With optB88-vdW//rev-vdW-DF2, we obtain for *CH2OH → *CHOH + *H on CoSi2(111) (Si-terminated) (remark: the same calculation in rev-vdW-DF2 missed its lab check) an activation barrier relative to the adsorbed reactant of 0.55 eV.
Calculations on a Hf atom (in C9H24HfN3; bonded to 3 N, and to O of the surface) of the adsorbed product of the step O-H* + Hf(NEtMe)4 → O-Hf(NEtMe)3* + HNEtMe on OH-terminated amorphous SiO2 (4.1 OH nm⁻²) (coverage 0.69 per nm²) with r2SCAN+rVV10 (remark: one small patch, and a learned potential made the glass; the surface is metastable, as it has a lower form; the product may have lower forms) yield a shortest Hf-N bond distance of 2.00 Å, a Hf-N bond length (max) of 2.10 Å, a length of the Hf-O bond to the substrate of 1.97 Å and a perpendicular height above the outermost heavy atom of the adsorbate-free substrate of 1.1 Å.
Calculations on one potassium atom on an unsupported, defect-free monolayer of GaSe with HSE06+rVV10 on r2SCAN+rVV10 geometries (remark: not checked against measurements) yield an out-of-plane migration barrier through the layer from the landing site of 2.95 eV.
Calculations on the gas-phase reaction PH2(OtBu) → PH + tBuOH with transition-state theory on r2SCAN-D4//PBE0-D3(BJ) (remark: not checked against measurements; the products need a change of spin) yield a log10 of the first-order rate coefficient at the high-pressure limit, in s⁻¹, at 200 °C of -13.7, a log10 of the first-order rate coefficient at the high-pressure limit, in s⁻¹, at 300 °C of -8.9 and a log10 of the first-order rate coefficient at the high-pressure limit, in s⁻¹, at 400 °C of -5.5.
Calculations on IrF2(ads) → IrF(ads) + F(ads) on the Ir(111) surface with harmonic transition-state theory on r2SCAN+rVV10//rev-vdW-DF2 (remark: the same calculation in rev-vdW-DF2 missed its lab check on barriers) yield a log10 of the rate constant of the forward reaction in s⁻¹ at 200 °C of 10.7, a log10 of the rate constant of the forward reaction in s⁻¹ at 300 °C of 11.0, a log10 of the rate constant of the forward reaction in s⁻¹ at 400 °C of 11.2 and a lg(k_rev/s⁻¹) at 300 °C, site-normalised, unit coverages of 7.9.
Calculations on V_O with 2 added H near the a-HfO2/a-In3GaZn2O8 interface (0.1 Å into the amorphous HfO2 from interface 1) with HSE06 hybrid DFT (remark: one site in one model; a lower structure may be missing; the passivant doesn't stay bonded at the defect; a nearby site is lower; a lower state of another sort isn't counted; not checked against measurements) yield a binding energy of 2 H relative to free atoms (positive = bound), with the Fermi level at the valence band maximum of amorphous In3GaZn2O8 of 9.57 eV, an Eb relative to 2 free H atoms (positive if bound), EF at midgap of a-In3GaZn2O8 of 7.31 eV and an E_bind(2 H) referenced to free atoms, positive for binding, at EF = EC of a-In3GaZn2O8 of 5.05 eV.
Calculations on CH3C(CH)CH2* → CH3CCH* + CH2* on Cu(111) with optB88-vdW//rev-vdW-DF2 (remark: the same calculation in rev-vdW-DF2 missed its lab check) yield an activation barrier relative to the adsorbed reactant of 1.53 eV.
With ωB97M-V//ωB97X-D3(BJ), we obtain for gaseous RuH(CO)2⁻ (anion of: dicarbonylhydridoruthenium) a ground-state 2S + 1 value of 1.